DFT results

We ran HSE06 on B<sub>3</sub>PAsSb [P3m1] ((0001) plane strained biaxially by -0.75%) and found that its calculated energy band gap is 1.02 eV.
We ran r2SCAN on MoP [Cmcm] and found that its density is 7.529 g/cm³, its avg. NN distance r<sub>NN</sub> is 2.393 Å, its cell parameter a is 3.148 Å, its b-axis lattice constant is 8.493 Å, its unit cell dimension c is 4.189 Å and its average P-site bond length (2 nearest neighbors) is 2.412 Å. In experiments on MoP (P-6m2), the density is 7.34 g/cm³.
We ran PBEsol on ordered CdS<sub>0.6</sub>Te<sub>0.4</sub> [R3m] and found that its E<sub>form</sub> is -0.49 eV atom⁻¹.
When MgCd<sub>3</sub>SeTe<sub>3</sub> [P3m1] (-1.5% uniaxial strain parallel to [11-20]) is calculated with PBEsol, the softest optical mode frequency at q = 0 (negative if unstable) is 23.30 1/cm.
We ran PBEsol on Ga<sub>3</sub>Al<sub>3</sub>B<sub>2</sub>P<sub>8</sub> [R3m] (remark: without LO-TO splitting) and found that its highest-frequency Γ mode without LO–TO splitting is 746 1/cm.
We ran HSE06 on FePtSi<sub>2</sub> [P4/mmm] and found that its magnetization M is 0.44 μB per atom.
We ran LDA on CsRbK4Te2H2 [I4/mmm] (-4.5% uniaxial strain along [110], other dimensions held) and found that its strain energy is 8.324 meV/atom and its uniaxial tensile stress (negative in compression) is -2.029 GPa.
When Al<sub>4</sub>AuCu [I422] is calculated with PET-MAD-S 1.6 (machine-learned potential), the E<sub>form</sub> is -0.16 eV atom⁻¹.
When LaAuSi [Pmmm] is calculated with r2SCAN, the density is 8.637 g/cm³, the avg. NN distance r<sub>NN</sub> is 2.721 Å, the cell parameter a is 4.239 Å, the b-axis lattice constant is 4.356 Å, the unit cell dimension c is 7.579 Å and the average Au-site bond length (3 nearest neighbors) is 2.582 Å.
We ran r²SCAN+D3(BJ) on HfTi<sub>4</sub>S<sub>4</sub>Se<sub>6</sub> [P3m1] (remark: without LO-TO splitting) and found that its highest-frequency Γ mode without LO–TO splitting is 365 1/cm.
We ran r2SCAN on Nb4VCrC2N4 [Cm] and found that its density is 7.496 g/cm³, its avg. NN distance r<sub>NN</sub> is 2.156 Å, its cell parameter a is 5.844 Å, its b-axis lattice constant is 5.587 Å, its unit cell dimension c is 7.666 Å and its β angle of the conventional unit cell is 101.0 degrees.
We ran PBEsol on ordered Hf<sub>0.5</sub>Ti<sub>0.5</sub>O<sub>2</sub> [I4<sub>1</sub>md] (remark: doubtful: two programs disagree under PBEsol; without LO-TO splitting) and found that its highest-frequency Γ mode without LO–TO splitting is 798 1/cm.
We ran HSE12 on ordered Ge<sub>0.5</sub>Si<sub>0.5</sub>O<sub>2</sub> [P222<sub>1</sub>] (keeping the SnSiO<sub>4</sub> lattice) and found that its calculated energy band gap is 6.28 eV.
We ran r2SCAN on Ga2SSe2 [I41md] and found that its relative permittivity ε<sub>r</sub> (electronic contribution, averaged over directions) is 5.129, its directionally averaged long-wavelength refractive index is 2.265 and its signed birefringence (n<sub>ε</sub> − n<sub>ω</sub>) is -0.044.
We ran HSE06 on SnSiO4 [I-4] and found that its volume per atom is 18.4 Å³ per atom.
When GaPGeS [P3m1] is calculated with HISS, the calculated energy band gap is 1.86 eV.